Compound  Space group  System  Method  Ionisation energy [eV]  lab value
Sc₂SrSe₄  Pnma, No. 62  (100) surface plane, terminated by Sr over Se, from the bulk band edges  HSE06  4.77  -
α-SnS  Pnma, No. 62  (011) surface plane, terminated by S over Sn, from the bulk band edges  r²SCAN+rVV10  4.91  SnS (Pnma): ionisation energy 4.71 eV (single crystal, 300 K, XPS)
Cd4Te3Se  Pmm2  (100) surface, ending in Cd2TeSe over Cd2Te2, from the bulk band edges  HSE06  5.75  -
Ag3FeV2O8  C2/c  (100) surface, ending in AgO (out of AgVO2) over VO (out of AgVO2) and O, from the bulk band edges  r²SCAN+U  6.40  -
AlRbF₄  P4/mbm, No. 127  (101) surface plane, terminated by a half-occupied layer of F over a half-occupied layer of F, RbAl, 2 F, 2 F and RbAl, from the bulk band edges  HSE06  10.18  -
melilite-type ZnSr₂Ge₂OS₆  -  (201) surface plane, terminated by S over S, from the bulk band edges  r2SCAN  6.67  -
Ba₃IrC₃N₃  P6₃/m, No. 176  (112̄0) surface plane, terminated by N (out of BaN) over Ba, N, C, Ba (out of BaN) and BaCN, from the bulk band edges  r2SCAN  2.05  -
cadmoselite (CdSe)  -  (112̄0) surface plane, terminated by CdSe over CdSe, from the bulk band edges  r²SCAN+rVV10  5.95  CdSe (P63mc): ionisation energy 6.65 eV
NbGaSr₂O₆  I4/m, No. 87  (001) surface plane, terminated by GaNbO₄ over Sr₂O₂, from the bulk band edges  r2SCAN  6.46  -
BiTe2  C2/m  (010) surface, ending in BiTe2 over BiTe2, from the bulk band edges  r²SCAN+rVV10  4.92  -
Sb4SiTe7  P-3m1  (0001) surface, ending in Te over Sb, Te and Sb, from the bulk band edges  HSE06  4.59  -
ScBiSe₃  P2₁/m, No. 11  (101̄) surface plane, terminated by Se over Se and Sc, from the bulk band edges  r²SCAN+rVV10  5.67  -